{"compound": "Ga2VPO8", "space_group": "No. 81", "method": "r²SCAN", "computed band gap [eV]": 3.94}